Compound	Space group	System	Method	Remark	Result
2H-MoS2	P6_3/mmc	complex formed by substitutional carbon on the sulfur site and substitutional tungsten on the molybdenum site, 2H polytype, at the measured lattice, charge -1, Cs symmetry, local vibrational mode: the highest of 3, mainly a stretch of W-C	PBEsol	-	harmonic vibrational frequency 617 cm^-1
monoclinic HfO2	P2_1/c	complex formed by substitutional aluminum on the hafnium site and an oxygen-site vacancy, O site surrounded by 4 Hf atoms averaging 2.20 Å away, m_tot(q = -1) = 0 μB, m_tot(q = -2) = 1 μB	r2SCAN	the pair isn't bound at some charges; one charge would lose its carrier to a band; such energies were too low in their lab check	Franck-Condon photoionization energy for electron release from charge -2 0.62 eV
Ge (Fd-3m) with Be on 3.12% of the Ge sites (1.4×10²¹ cm⁻³)	-	periodic array of neutral dopants, at the undoped r2SCAN lattice, no spin-orbit coupling, conduction band edge taken at L	r2SCAN	not checked against measurements	doped-to-undoped band velocity ratio at the Fermi surface, corrected for supercell band folding 0.99; spectral weight of the unfolded band at the Fermi surface 88 %; Be contribution to the band at the Fermi level 2.7 %; contribution of the replaced host atom to the band at the Fermi surface before doping 3.1 %
alpha-Al2O3	-	complex formed by substitutional fluorine on the oxygen site and an oxygen-site vacancy, net spin moment: 1 μB for charge 0, 0 μB for charge -1	HSE06	such values missed their lab check	reorganization energy in charge state 0, from the optimized geometry of charge state -1 1.34 eV; HR factor, q = 0, starting at the q = -1 geometry 20; energy of the effective phonon mode at charge 0, 1D configuration coordinate for the 0/-1 transition 58 meV; reorganization energy in charge state -1, from the optimized geometry of charge state 0 1.31 eV; HR factor, q = -1, starting at the q = 0 geometry 19; energy of the effective phonon mode at charge -1, 1D configuration coordinate for the 0/-1 transition 59 meV
fluorinated rutile GeO2(110), with 5.6 terminal F and 5.6 bridging F per nm², after replacing 1.9 O per nm² by 2 F each	-	1.07 nm² cell	r2SCAN+rVV10	a rebuilt layer, which a real surface needn't reach; from a provisional projection; sensitive to the slab's thickness	bond-averaged F–Ge ICOHP for added F with 2-fold Ge coordination and at least one bonded Ge more than 0.6 Å above it -4.65 eV; mean ICOBI bond order of F–Ge bonds for an added F atom bound to 2 Ge with at least one of them over 0.6 Å higher than itself 0.37
dimer-reconstructed (100) face of Si0.5Ge0.5 with OH bound to each dimer's silicon atom and H to its germanium partner, alternating sides along the row	-	etch step (*Ge)2(*GeH)Si(OH) + HBr(g) → (*Ge)(*GeH)SiBr(OH) + *GeH (HBr breaking the Si-Ge back bond), 1.22 nm² slab cell, reaction at the Si with starting bonds of 1.66 Å to O and 2.39, 2.39 and 2.46 Å to Ge, of which the 2.39 Å one is cleaved	r2SCAN+rVV10	one random arrangement of the alloy	change in surface-normal dipole per cell with products adsorbed vs. the pre-reaction surface (outward positive) -0.17 e Å
cubic InP	F-43m	complex formed by a phosphorus-on-indium antisite and a phosphorus-on-indium antisite, charge +2, Cs symmetry, atom: the defect's P with the shorter distance to its nearest P, with 4 P as neighbours	r2SCAN	the defect has a further local mode, which wasn't calculated; further local modes may be missing; may depend on the cell's size and k-points	largest eigenvalue of the on-site force-constant matrix (all other atoms held fixed) 11.8 eV/Å²; middle eigenvalue of the on-site force-constant matrix with all other atoms held fixed 10.8 eV/Å²; on-site force constant along the softest direction (all other atoms fixed) 10.8 eV/Å²
ZnTe (F-43m) with Li replacing 3.12% of the Zn atoms (5.6×10²⁰ cm⁻³)	-	non-SOC calculation, ordered array of charge-neutral dopants, undoped r2SCAN+rVV10 cell parameters	LAK on r2SCAN geometries	not checked against measurements	hole Fermi energy (E_v − E_F) with the acceptors replaced by host atoms and their holes compensated by jellium 0.161 eV
AlH(CH3)2Cl* + Cu* → AlH(CH3)Cl* + Cu(CH3)* step on Al/Cu-terminated η2-phase CuAl(001) in the b < c < a axis setting	-	-	r2SCAN+rVV10//rev-vdW-DF2	the same calculation in rev-vdW-DF2 missed its lab check; the saddle is only one stage's, and another may be higher; DFT didn't follow the whole path	E_act vs. separately adsorbed reactants 0.61 eV
4H-SiC	-	complex formed by substitutional gallium on the silicon site and substitutional phosphorus on the carbon site, 4H polytype, charge state 0, point group Cs	r2SCAN	-	average distance between the defect P atom and 3 neighboring Si atoms 2.123 Å; net μ_spin 0 μB
amorphous In-Ga-Zn-O (In:Ga:Zn = 1:1:2)	-	Zn atom (bonded to 4 O; 3.42 Å from the defect) at interstitial H (charge +1; as a hydroxyl; nearest metals Zn at 2.4 Å, Zn at 2.4 Å, Zn at 2.5 Å, In at 2.7 Å and Zn at 2.8 Å)	r2SCAN	not checked against measurements; a learned potential made the glass; includes a lasting rearrangement of the glass; without the cell's charged background, about 0.2 eV higher per unit of positive charge; with the core hole its sign may differ	initial-state Zn 1s binding energy relative to the average for zinc in the defect-free film 0.27 eV; ΔE_B(Zn 1s, initial state) with respect to the same site in the defect-free cell -0.06 eV
isolated neutral Re–Os diatomic system	-	lowest-energy electronic solution found, vs. two non-interacting atoms	scalar-relativistic Hartree-Fock	not checked against measurements; lacks spin-orbit coupling, which matters here	interaction energy at a separation of 1.8 Å 7.064 eV; interaction energy at a separation of 2 Å 3.584 eV
Ga adsorbed on free-standing single-layer 2H-MoTe2	-	-	rev-vdW-DF2	-	lowest-energy charge state for a mid-gap Fermi level 1 e
amorphous In-Ga-Zn-O (In:Ga:Zn = 1:2:1)	-	O atom (neighbours Ga at 1.82 Å (which has 4 O), Ga at 1.87 Å (4 O), In at 2.27 Å (6 O); 2.66 Å from the defect) at an O vacancy (charge +2; the missing O was bonded to 2 Ga and 1 Zn; nearest metals Ga at 2.5 Å, Zn at 2.7 Å, Ga at 2.7 Å, Ga at 2.9 Å and Ga at 3.1 Å)	LAK on r2SCAN geometries	such values missed their lab check; a learned potential made the glass	¹⁷O NMR quadrupolar coupling parameter C_Q 4.84 MHz; EFG tensor asymmetry 0.50
6-fold site of α-AlF3(01-12)	-	reaction Al(NMe2)2* + F* + HNMe2(g) → Al(NMe2)3* + HF(g) at a top Al atom (originally bonded to 6 F), 1.92 nm² surface cell	HSE06-D3(BJ)//r2SCAN+rVV10	not checked against measurements; a state may be metastable	ligand uptake energy (negative = exothermic) 1.00 eV
pristine GaAs (110) facet	-	surface Ga atom (bonded to 3 As, and to N of the adsorbate; 0.2 Å below the adsorbate-free surface's top heavy atom) beside intact adsorbed ZrCp(NMe2)3, adsorbed at an areal density of 0.74/nm²	HSE06 ΔSCF on r2SCAN+rVV10 geometries	its lab check passed, but had no case like this; its calibration, in a metal, may not carry over	Ga 2p3/2 binding energy (referenced to the vacuum level of the adsorbate-free surface, calibrated to one measured line) 1121.65 eV
amorphous-phase In2O3	-	O atom (neighbours In at 2.09 Å (which has 5 O), In at 2.18 Å (6 O), In at 2.22 Å (6 O), In at 2.27 Å (6 O)), defect-free, melt-quenched sample 7	r2SCAN	not checked against measurements; a learned potential made the glass	initial-state O 1s binding energy relative to the average for oxygen in the defect-free film -0.05 eV
interstitial H near the interface of HfO2/SiO2 on Si(001)	-	2.0 Å into the amorphous HfO2 from interface 3, the second interface of SiO2 with HfO2, bonded to 1 O at charge +1, bonded to 2 Hf at charge -1	r2SCAN	one site in one model; shallow levels aren't counted; its depth differs with its charge	stable charge state q for E_F = E_V (Si) 1 e; stable charge q with the Fermi energy at the bottom of the Si conduction band -1 e
a-GaZnO (Ga:Zn = 2:1)	-	Ga atom (bonded to 4 O; 2.62 Å from the defect) at interstitial H (charge +1; as a hydroxyl; nearest metals Ga at 2.4 Å, Ga at 2.6 Å, Zn at 2.6 Å, Ga at 2.6 Å and Zn at 3.2 Å)	r2SCAN	not checked against measurements; a learned potential made the glass; without the cell's charged background, about 0.2 eV higher per unit of positive charge; with the core hole its sign may differ	initial-state Ga 1s binding energy relative to the average for gallium in the defect-free film -0.15 eV; ΔE_B(Ga 1s, initial state) with respect to the same site in the defect-free cell 0.15 eV
amorphous In-Zn oxide (In:Zn = 1:2)	-	In atom (with a share of the trapped electrons; neighbours O at 2.11, 2.16, 2.24 and 2.26 Å; nearest metal In at 2.98 Å; 3.97 Å from the defect) at interstitial H (charge -1; as a hydroxyl; nearest metals Zn at 2.7 Å, In at 2.7 Å, Zn at 2.8 Å, Zn at 3.1 Å and Zn at 3.1 Å)	r2SCAN	a learned potential made the glass; it may ionize in a larger cell; metals trap two of the electrons, and in HSE06 such forms are almost never as stable as charge +1; includes a lasting rearrangement of the glass	increase in s-electron count within the atomic sphere relative to the same atom without the defect 0.11
Ge(111) whose top-layer Ge atoms each carry one H	-	etch step (*Ge)SiHCl2 + H(g) → *Ge• + SiH2Cl2(g) (H• breaking the last Si-Ge back bond, from the Si side), 1.25 nm² surface cell	r2SCAN+rVV10	its electronic state is in doubt; the saddle covers only a later part of the step	interatomic Si-H distance in the activated complex (bond made by the reaction) 1.48 Å; r(Si-Ge) at the TS, bond broken 2.59 Å; ω_imag at the TS, lower bound on its absolute value 84 cm^-1
(0001)-oriented wurtzite Al0.67Sc0.33N between short-circuited titanium-terminated TiN(111) electrodes	-	8 cation planes thick, ordered alloy with zigzag chains of the rarer cation, rock-salt TiN strained to fit the film, abrupt single-domain model, polarized from bottom to top, with one N moved from the film's outermost layer into the electrode at the top interface, one per 55 Å², neutral cell, planes counted from the interface that the polarization points away from	r2SCAN+rVV10	not checked against measurements; the electrode is strained by up to 5.6%	DOS at the Fermi level in cation layer 1 0.066 per eV per cation; DOS at the Fermi level in cation layer 2 0.0083 per eV per cation; DOS at the Fermi level in cation layer 3 0.00096 per eV per cation; DOS at the Fermi level in cation layer 4 0.00013 per eV per cation; DOS at the Fermi level in cation layer 5 0.00022 per eV per cation; DOS at the Fermi level in cation layer 6 0.00070 per eV per cation
the reaction SiH3N(CH3)2* → N(CH3)2* + SiH3* on Ni/Si-terminated NiSi(111) precovered with 1.9 (EtCp) per nm²	-	1.54 nm² cell	RPBE//rev-vdW-DF2	any barrier to entering the layer is left out	saddle-point energy with respect to the gaseous reactant 0.82 eV
interstitial Co in amorphous Si4O5N2	-	q = 0 e, averaged over the simulation cells	r2SCAN+rVV10 on r2SCAN geometries	not checked against measurements; a learned potential made the glass; charge or spin leaves the guest in some cells; an electronic state is unsure; a lower path may be missing	migration barrier over 10 Å from the lowest-energy site 2.17 eV